{"formula": "Ag4Zn3", "sg": "I4/mmm", "xc": "DFT-r2SCAN", "E_form [eV/atom]": 0.0}